An In atom (bonded to 4 O and 1 H; to 5 O without the defect; 1.91 Å from the defect) at an O vacancy holding one H (charge -1; as H on metal; the missing O was bonded to 1 In and 3 Ga; nearest metals In at 1.5 Å, Ga at 1.7 Å, Ga at 2.1 Å, Ga at 2.7 Å and Ga at 3.0 Å) in amorphous indium-gallium oxide (1:1 In:Ga) was studied in DFT-r2SCAN (remark: such values missed their lab check, which had only other elements; a learned potential made the glass; metals trap two of the electrons, and in HSE06 such forms are almost never as stable as charge +1; includes a lasting rearrangement of the glass), where its ¹¹⁵In C_Q equals 272 MHz and its quadrupolar asymmetry parameter η_Q equals 0.39.
Interstitial Ni in rutile MgF2 (P42/mnm) (in the growth that favours it most, with chemical potentials relative to the elements of 0 eV for Ni) was studied in r2SCAN with HSE06 band edges (remark: a lower state may be missing; an unsure finite-size correction; not checked against measurements), where its energy of formation for net charge +3 with the electron chemical potential at the VBM equals -6.33 eV, its energy of formation for net charge +2 with the electron chemical potential at the VBM equals -6.39 eV and its midgap formation energy equals 3.08 eV.
Within DFT-PBEsol, PtAl2 (Fm-3m) (CaF2-type, uniaxial tensile stress along [100] superimposed on a fixed hydrostatic pressure of 4 GPa, other stresses relaxed, stress and strain measured from the pressurized state) is found to have a true axial stress σ_t under 1% tensile strain of 0.98 GPa, a true axial stress σ_t under 2.5% tensile strain of 2.28 GPa, a true axial stress σ_t under 5% tensile strain of 4.35 GPa and a true axial stress σ_t under 7.5% tensile strain of 6.21 GPa.
Within HSE06-D3(BJ)//r2SCAN+rVV10, the reaction O-H* + FeCp2 → O-Fe(C5H5)* + CpH (first ligand exchange) on hydroxylated m-HfO2(-111) with 2.3 terminal and 2.3 bridging OH groups per nm² (lateral cell area of 1.31 nm²) (remark: not checked against measurements; the path was followed in a higher electronic state) is found to have a ΔE_rxn from the separated reactants to the adsorbed products, prior to desorption of 0.43 eV and an energy required to desorb the gaseous product of -0.36 eV.